DFT results

At the r2SCAN level, AgGa3La2Pd4 (P-4m2) (remark: metallic, and in good metals electrons carry most of the heat) shows a Pugh's ratio B/G of 8.83, a longitudinal wave velocity of 3.59 km/s, a transverse sound velocity of 1.13 km/s, a v_m of 1.28 km/s, a θ_D of 141 K and a minimum phonon thermal conductivity of 0.44 W/mK.
According to r2SCAN, YRu2P2 (I4/mmm) has a lightness (L*) of 73, a color coordinate a* of 1, a CIELAB b* (+ yellow, − blue) of 5 and a C* value in CIELAB color space of 5.
According to r2SCAN, InIr2Ta (P4/mmm) has an imaginary dielectric function ε_2 (interband only) at 3 eV of 15 and an imaginary dielectric function ε_2 (interband only) at 5 eV of 14.
At the r2SCAN level, CuIrMg4 (I422) shows an average QTAIM charge of Mg of 1.43 e, an average QTAIM charge of Ir of -4.11 e and an average QTAIM charge of Cu of -1.60 e.
According to r2SCAN+rVV10, As2Ca2Sr (P-3m1) has an in-plane (ab) hole effective mass of 2.8 m0 and an effective mass of holes in the c direction of 0.39 m0.
At the r2SCAN+U+rVV10 level, Br8MoNa3 (C222) shows a Mo–Br nearest-neighbor distance of 2.54 Å and a Na–Br nearest-neighbor distance of 2.81 Å.
At the r2SCAN+rVV10 level, B4Cl4ILa4 (C2/m) shows a shortest B–B bond length of 1.59 Å, a La–B nearest-neighbor distance of 2.66 Å, a La–Cl nearest-neighbor distance of 2.93 Å and a La–I nearest-neighbor distance of 3.49 Å.
At the r2SCAN level, PbMgSi2O6 (C2/c) shows a V_zz at the Si nucleus of -4.17 ×10²¹ V/m² and a Si quadrupolar asymmetry parameter η_Q of 0.32.
According to r2SCAN, CuLa2NRu (P4/mmm) has a 3d orbital population per Cu atom (occupied states) of 9.7, a centre of gravity of the occupied Cu 3d states with respect to the Fermi energy of -2.91 eV, a 2p orbital population per N atom (occupied states) of 3.9 and a centre of gravity of the occupied N 2p states with respect to the Fermi energy of -4.89 eV.
According to r2SCAN, Al3GaLa (I4mm) has an ω_p of 5.07 eV, a √⟨v_F²⟩ of 6.61 ×10⁵ m/s, a ρ_0λ product of 13.4 ×10⁻¹⁶ Ω m², a minimum plasma frequency of 4.74 eV, a largest intraband plasma frequency of 5.68 eV and a best-axis ρλ of 10.4 ×10⁻¹⁶ Ω m².
At the r2SCAN+rVV10 level, Pd5BiSe2 (I4/mmm) shows a Pd–Se nearest-neighbor distance of 2.47 Å, a Pd–Bi nearest-neighbor distance of 2.87 Å and a shortest Pd–Pd bond length of 2.87 Å.
According to r2SCAN, Li2Ga2GeS6 (Fdd2) has an a-axis hole effective mass of 1.0 m0, an effective mass of holes in the c direction of 1.4 m0 and an effective mass of holes in the b direction of 3.3 m0.